At the r2SCAN on r2SCAN+rVV10 geometries level, one NH3 molecule in Si46N32C26H28 model of a-SiCN:H at 21 at% H (one amorphous cell, at its Si11C5N6 ring bottleneck, nearest atom 1.79 Å from the center in the gas-free matrix, minimum penetrant–matrix distance H–N 1.85 Å) (remark: not checked against measurements; the glass is a bond-switching model; for the intact gas, which may also react with the glass; counted from a lower form of the glass) shows a migration energy Em (deepest site to the peak of the lowest-barrier path across the glass) of 2.22 eV.